Calculated properties

According to DFT (r2SCAN), hydrogen interstitial close to the amorphous Al2O3/amorphous SiO2 interface (on the a-Al2O3 side, 2.1 Å from interface 1, bonds: 1 O at charge +1, 2 Al at charge -1) (remark: one site in one model; a metastable level in HSE06; its depth differs with its charge; the same calculation in HSE06 missed its lab check) has a +1/0 CTL referenced to the VBM of amorphous Al2O3 of 3.84 eV and a 0/-1 CTL referenced to the VBM of amorphous Al2O3 of 1.18 eV.
According to HSE06 on r²SCAN+rVV10 geometries, In-doped wurtzite AlN with In on 8.33% of cation sites ((0001) growth plane, 0% biaxial strain, disorder represented by a single quasi-random Al44In4N48 supercell) (remark: this method missed its lab check) has a calculated VBM–CBM gap (counting any defect levels) of 4.79 eV.
At the DFT (r2SCAN) level, an O atom (bonded to 2 In and 2 Zn; 3.68 Å from the defect) at an O vacancy holding one H (charge -1; as H on metal; the missing O was bonded to 1 In and 3 Zn; nearest metals Zn at 1.5 Å, Zn at 2.0 Å, Zn at 2.1 Å, In at 2.1 Å and In at 3.5 Å) in amorphous In-Zn-O with In:Zn = 1:3 (remark: not checked against measurements; a learned potential made the glass; it may ionize in a larger cell; metals trap two of the electrons, and in HSE06 such forms are almost never as stable as charge +1; without the cell's charged background, about 0.2 eV higher per unit of positive charge; with the core hole its sign may differ) shows an initial-state O 1s core-level binding energy shift relative to the O average in the defect-free film of -0.18 eV and an initial-state O 1s core-level binding energy shift relative to the same atom in the defect-free structure of -0.26 eV.
At the r²SCAN+rVV10 level, the reaction O-H* + AlMe2(OiPr) → O-AlMe(OiPr)* + CH4 (first ligand exchange) on hydroxylated beta-Ga2O3 (010) surface with 5.8 terminal and 5.8 bridging OH groups per square nanometre (1.37 nm² surface cell) (remark: this method missed its lab check on barriers) shows an activation barrier from the adsorbed state of 0.66 eV, an apparent barrier referenced to separated reactants of -1.56 eV and a reverse barrier from the adsorbed products of 2.22 eV.
At the LAK on r²SCAN geometries level, a Zn atom (bonded to 4 O; 2.91 Å from the defect) at interstitial H (charge -1; as a hydroxyl; nearest metals Ga at 2.4 Å, Zn at 2.4 Å, Zn at 2.6 Å, Zn at 2.7 Å and Zn at 2.9 Å) in a-In–Ga–Zn–O with cation ratio In:Ga:Zn = 2:1:2 (remark: such values missed their lab check; a learned potential made the glass; metals trap two of the electrons, and in HSE06 such forms are almost never as stable as charge +1; includes a lasting rearrangement of the glass) shows a ⁶⁷Zn NMR quadrupolar coupling parameter C_Q of -19.7 MHz.
At the r²SCAN+rVV10 level, HfF4 on a-SiO2 with 2.1 OSiMe3 and 2.1 OH per nm² (associative (non-dissociative) adsorption at 0.69 nm⁻²) (remark: not checked against measurements; distant slab atoms move, so it may depend on the cell's size; one small patch, and a learned potential made the glass; the surface is metastable, as it has a lower form) shows an adsorbate binding energy E_b (more negative = stronger binding) of -1.49 eV.
According to r²SCAN on r²SCAN+rVV10 geometries, a vacuum-separated ZrO2 (010) slab containing 6 cation layers and constructed from the monoclinic structure (space group P21/c) (H2O adsorbed on both faces, 2 per 27 Å² on each) (remark: the same calculation in r2SCAN+rVV10 missed its lab check) has a surface energy γ (mean of both faces, relative to the crystal and free H2O at 0 K) of -0.18 J/m^2 and a reaction energy per H2O taken up by the bare film (negative if exothermic) of -1.310 eV.
According to r²SCAN+rVV10//rev-vdW-DF2, the N(CH3)2 adlayer on Mo/Si-terminated t-MoSi2(110) (surface cell area 1.25 nm²) (remark: not checked against measurements; the surface itself rearranges; a forced packing, past saturation) has an E_f/adsorbate (mean) at 7.2 per nm², gas references CH4, NH3 and H2 of 2.82 eV.